First-principles data

Task: estimate the optB88-vdW//rev-vdW-DF2 result for CH3CH2I* → C2H5* + I* on Cp-precovered Rh(111) (1.9 Cp/nm²) (1.57 nm² cell) (remark: the same calculation in rev-vdW-DF2 missed its lab check on clean surfaces' barriers; the clean surface's cell may differ in width).
Answer: ΔEa,app (covered − clean), with gas-phase reference states 0.14 eV